{"formula": "SrPtGe3", "sg": "I4mm, No. 107", "xc": "HISS", "mean atomic volume [A^3/atom]": 20.3}
{"formula": "Mo2Pb3Sb", "sg": "Fmm2, No. 42", "xc": "HISS", "mean atomic volume [A^3/atom]": 21.5}
{"formula": "VGa", "sg": "Cmcm", "case": "-1.5% biaxial strain in the (001) plane", "xc": "LDA", "average DOS within approximately ±0.2 eV of the Fermi level [states/eV per atom]": 0.516, "mean Fermi velocity ⟨v_F⟩ [10⁵ m/s]": 2.891, "E_strained − E_unstrained [meV atom⁻¹]": 4.845, "average of the two in-plane principal stresses (tension taken as positive) [GPa]": -4.113}
{"formula": "magnesium boron nitride", "sg": "P63/mmc, No. 194", "case": "-0.75% biaxial strain in the (0001) plane", "xc": "rVV10", "calculated lowest direct band-gap energy E_dir [eV]": 1.380}